crystal, system, theory, remark, C_Q (e²qQ/h) of ¹¹⁵In [MHz]
"InGaZnO4 (amorphous, quench rate = 3 K/ps)", "In atom (bonded to 5 O at 2.07 to 2.21 Å), pristine structure from quench run 3", HSE06 on r2SCAN geometries, "such values missed their lab check, which had only other elements; a learned potential made the glass", 228
amorphous InGaZnO_x (In/Ga/Zn molar ratio 2/2/1), "In atom (bonded to 6 O; 2.64 Å from the defect) at interstitial H (charge +1; as a hydroxyl; nearest metals In at 2.3 Å, In at 2.6 Å, In at 2.7 Å, In at 2.7 Å and Ga at 3.0 Å)", LAK on r2SCAN geometries, "such values missed their lab check, which had only other elements; a learned potential made the glass; includes a lasting rearrangement of the glass", -161